Computed values

formula, space group, system, functional, result
NaAuH3, P-1, -, r²SCAN+rVV10, field gradient Vzz (Na) 0.82 ×10²¹ V/m²; field gradient's asymmetry (Na) 0.23; quadrupole coupling size (Na) 2.07 MHz; highest NQR line (Na) 1.04 MHz
Na2Ca3Ta2O9, R32, -, r2SCAN, electron mass (in the ab plane) 0.98 m_e; electron mass (along c) 0.72 m_e
MgSc2TaN4, P2/m, -, r2SCAN, field gradient Vzz (Mg) 0.13 ×10²¹ V/m²; field gradient's asymmetry (Mg) 0.40; quadrupole coupling size (Mg) 0.622 MHz; highest NQR line (Mg) 0.181 MHz; field gradient Vzz (Ta) -15.3 ×10²¹ V/m²; field gradient's asymmetry (Ta) 0.21
SrC2-II, C2/c, -, r2SCAN, mean Bader charge (Sr) 1.59 e; mean Bader charge (C) -0.80 e
Ta3W2, I4/mmm, -, r2SCAN, nearest neighbours (Ta–W) 2.77 Å
Ti2VAg, P4/mmm, -, r2SCAN, magnetisation 0.19 T; spin polarisation at Fermi level 6 %
RuZn2Si, P63/mmc, 99Ru Mössbauer spectrum, r2SCAN, isomer shift against Ru metal (Ru) -0.19 mm/s; quadrupole coupling (Ru) -1.05 mm/s; field gradient Vzz (Ru) -13.5 ×10²¹ V/m²; field gradient's asymmetry (Ru) 0.00
Rb3Ag2PuCl9, C2/m, -, HSE06, theoretical band gap 0.52 eV
BaSr7Cu2Co6O24, Amm2, -, HSE06, theoretical band gap 0.00 eV
La2Ni3Si5, Ibam, -, r2SCAN, interband ε2 (0.5 eV) 68; interband ε2 (0.75 eV) 44; interband ε2 (1 eV) 31; interband ε2 (1.25 eV) 21; interband ε2 (1.5 eV) 19; interband ε2 (2 eV) 19
C12H8MnN10, P-1, -, r²SCAN+rVV10, energy above hull 323 meV/atom; cohesive energy 5.12 eV/atom; density 1.65 g/cm³
La4ScSb5, I4/mmm, 121Sb Mössbauer spectrum, r²SCAN+rVV10, mean isomer shift against InSb 1.01 mm/s
Rb3Ca2UTe6, C2/m, -, r²SCAN+rVV10, theoretical band gap 1.11 eV
Sr2TiPt4Ge3, P-4m2, -, r2SCAN, quadrupole coupling size (Ti) 5.46 MHz; highest NQR line (Ti) 1.17 MHz
TmCd2SbO6, R3, -, r2SCAN, nearest neighbours (Sb–O) 1.98 Å; nearest neighbours (Tm–O) 2.18 Å; nearest neighbours (Cd–O) 2.21 Å
RhPtGa2, P4/mmm, -, r2SCAN, interband ε2 (0.5 eV) 24; interband ε2 (0.75 eV) 15; interband ε2 (1 eV) 21; interband ε2 (1.25 eV) 15; interband ε2 (1.5 eV) 13; interband ε2 (2 eV) 12